{"compound": "ordered Cs0.5Rb0.5HTe", "space_group": "No. 6", "system": "1 + 1 superlattice", "method": "DFT (PBEsol)", "formation energy per atom [eV/atom]": -0.50}
{"compound": "Ti2TaWMo2Co2", "space_group": "No. 25", "system": "1 + 1 superlattice", "method": "r2SCAN meta-GGA", "remark": "doubtful", "volume [Å³/atom]": 15.0}
{"compound": "AgCuCoSn", "space_group": "No. 47", "method": "OFR2", "electronic density of states near the Fermi level (within about 0.4 eV) [states/eV per atom]": 0.702}
{"compound": "HfO2", "space_group": "No. 31", "expt.": "HfO2 (phase not stated): refractive index = 2.08 (at 480 nm)", "method": "HSE06+BSE", "EB of the lowest-lying direct exciton [eV]": 0.646, "real part of the complex refractive index at 589 nm with excitonic effects": 2.281}